Calculations on orthorhombic Lu3TaO7 (C222_1, orthorhombic) with DFT (r2SCAN) yield a polaron effective mass m*p (electron) of 4.4 m₀. Calculations on MgPt(BO3)2 (R-3) with DFT (r2SCAN) yield a polaron effective mass m*p (electron) of 6.9 m₀. With DFT (r2SCAN), we obtain for SnNb2O6 (C2/c) a polaron effective mass m*p (electron) of 5.2 m₀. With DFT (r2SCAN), we obtain for ζ-diniobium pentoxide a polaron effective mass m*p (electron) of 2.8 m₀ and an effective mass of the hole polaron of 9.9 m₀.